A 2D sheet of BiSSbTe2 [R3m] (thickness of 2 layers) was studied in PBE+D3(BJ), where its cleavage energy equals 0.5 J/m^2.
Within GGA-PBEsol, the (1 0 0) facet of NbO5Ta [Pmn21] (5.8 Å slab) is found to have an E_vac − E_VBM of 6.2 eV.
Within MACE-MPA-0 (machine-learned potential), the (1 1 0) facet of Heusler Fe2SnTi [Fm-3m] (4.2 Å slab) is found to have an E_surf of 1.7 J/m^2.
Within PBE+D3(BJ), Bi2Ca [Cmcm] is found to have a density of states within about 0.2 eV of the Fermi energy of 0.377 states/eV per atom.
Within MACE-MPA-0+D3(BJ) (machine-learned potential), a 2D sheet of platinum disulfide [P-3m1] (thickness of 2 layers) is found to have a cleavage energy of 0.6 J/m^2.
A 2D sheet of indium monosulfide [P63/mmc] (1 ML) was studied in GGA-PBEsol, where its electron effective mass equals 0.24 m0.
Within DFT-LDA, an Y_Lu center in fluorite-type lutetium dihydride (substitution level 1/8) is found to have a density of states within about 0.4 eV of the Fermi energy of 0.204 states/eV per atom.
Within PET-MAD-S 1.6 (machine-learned potential), C3NbTa2 [Immm] is found to have an enthalpy of formation of -0.7 eV per atom.
A neutral v_C center (site 2 of 4) in C4Si3Ta [P3m1] (periodic cell with 32 atoms) was studied in GGA-PBE, where its density of states within about 0.4 eV of the Fermi energy equals 0.303 states/eV per atom.
Ag4KNaS3 [Cm] was studied in PET-OMAD-S (machine-learned potential), where its polycrystalline shear modulus in the Voigt-Reuss-Hill approximation equals 12.42 GPa, its VRH-averaged elastic modulus E equals 33.49 GPa, its highest zone-center phonon frequency of the computed cell equals 287.4 cm⁻¹, its formation energy referenced to the C2/m phases of K2Ag4S3 and Na2Ag4S3 equals 8.489 meV per atom, its νH equals 0.348 and its aggregate compressional wave velocity VP equals 3.205 km s⁻¹.
Within AM05+U, a Sn_In center in AlGaInO6Y [R3] (substitution level 1/4) is found to have a maximum atom-resolved spin moment of 0.305 μ_B.
The (1 0 0) facet of HfO4Sn [Cmmm] (10.2 Å slab) was studied in GGA-PBEsol, where its E_vac − E_VBM equals 7.4 eV.
Within GGA-PBEsol, bcc iron [Im-3m] is found to have a unit-cell parameter a of 2.786 Å, a density of 8.576 g/cm3, an average nearest-neighbor distance ⟨dNN⟩ of 2.413 Å and a mean Fe–neighbor distance (8 nearest neighbors) of 2.413 Å. When it is measured, a = 2.866 Å (α) and the density is 7870 kg/m³ (at STP).
The (110) surface of Heusler MnNi2Sb [Fm-3m] (8.4 Å film) was studied in r²SCAN, where its density of states within about 0.2 eV of the Fermi energy equals 0.561 states/eV per atom, its spin polarisation near the Fermi level equals -21.44 % and its maximum atom-resolved spin moment equals 4.131 μ_B.
Within GGA-PBEsol, the (0 1 0) facet of HfNTi [Cmmm] (3.7 Å slab) is found to have an average nearest-neighbor distance ⟨dNN⟩ of 2.084 Å, a height difference between the highest and lowest nuclei in the film of 2.847 Å and a shortest interatomic distance of 2.056 Å.
The (0 0 1) facet of Cs3F2H [Immm] (12.8 Å slab) was studied in PBEsol+D3(BJ) (remark: doubtful: it includes the strain energy of another functional's geometry), where its E_surf equals 0.4 J/m^2.
Within GGA-PBE, AsGa2In2P3 [Cm] is found to have a V/N of 24 Å³/atom.
Within r²SCAN, a neutral v_Y center in tetragonal yttrium phosphate (periodic cell with 36 atoms) is found to have a cell spin magnetic moment of 3 μ_B and a maximum atom-resolved spin moment of 0.414 μ_B.
Within r²SCAN, Bi substituting for Ge in GeSi7 [Pm] (1 in 4) is found to have a calculated largest energy gap near the Fermi level of 0.267 eV and a calculated energy gap between occupied and unoccupied states of 0.000 eV.
fluorite-type Al2Cu [Fm-3m] was studied in DFT-LDA, where its density of states within about 0.4 eV of the Fermi energy equals 0.269 states/eV per atom.
Within GGA-PBEsol, a neutral B_Al center in AlBN2 [P3m1] (36-atom simulation cell, with respect to the elemental phases) is found to have a formation energy of 0.0 eV.
The (0 0 1) facet of rutile-type nickel fluoride (4.6 Å slab) was studied in GGA-PBEsol (remark: doubtful), where its average nearest-neighbor distance ⟨dNN⟩ equals 1.832 Å, its height difference between the highest and lowest nuclei in the film equals 2.849 Å and its shortest interatomic distance equals 1.829 Å.
Within GGA-PBEsol, the (1 1 0) facet of nickel monosilicide [Pmmn] (11.0 Å slab) is found to have a density of states within about 0.2 eV of the Fermi energy of 0.227 states/eV per atom.
Within GGA-PBEsol, Li substituting for Be in BeO [P42/mnm] (1 in 16) (remark: doubtful: the moment doesn't fit the electron count, so bands are partly filled on this k-mesh) is found to have a cell spin magnetic moment of 0.593 μ_B and a maximum atom-resolved spin moment of 0.099 μ_B.